Computed values

- monoclinic SnSSe (C2/m), sheet, 1 layer: r2SCAN+rVV10 conduction band minimum below the vacuum level 5.33 eV